Simulation summary

InGaZnO$_4$ (amorphous), Ga atom (bonded to 4 O; 2.73 Å from the defect) at interstitial H (charge -1; as a hydroxyl; nearest metals Zn at 2.4 Å, Ga at 2.5 Å, Ga at 2.7 Å, Zn at 2.9 Å and Zn at 2.9 Å) by HSE06 on r2SCAN geometries (remark: such values missed their lab check; a learned potential made the glass; it may ionize in a larger cell; metals trap two of the electrons, and in HSE06 such forms are almost never as stable as charge +1) => quadrupole coupling C_Q of ⁷¹Ga 17.2 MHz